First-principles data

## Ga on Si's site near the interface of amorphous SiO₂ on amorphous InGaZnO₄ (model 2), 4-coordinated site (all O) in amorphous SiO₂, 0.6 Å away from interface 1
r²SCAN results
remark: one site in one model; the same calculation in HSE06 missed its lab check
transition level above valence band of amorphous InGaZnO4 (0/-1): 0.16 eV

## N_O with added H near the a-Al₂O₃/a-InGaZnO₄ interface, 2.7 Å deep in a-InGaZnO₄, measured from interface 2
TASK results
remark: one site in one model; the glass itself may hold the carrier; the passivant doesn't stay bonded at the defect; a nearby site is lower; a lower state of another sort isn't counted; includes a wider rearrangement of the stack; an unsure charge correction; its depth differs with its charge; the same calculation in HSE06 missed its lab check
transition level above valence band of amorphous InGaZnO4 (+6/+3): 0.64 eV

## C replacing O near the interface of an amorphous HfO₂ layer on amorphous InGaZnO₄, 3.7 Å deep in a-InGaZnO₄, measured from interface 2
HISS results
remark: one site in one model; the glass itself may hold the carrier; includes a wider rearrangement of the stack; an unsure charge correction; the same calculation in HSE06 missed its lab check
transition level above valence band of amorphous InGaZnO4 (+6/+4): 3.21 eV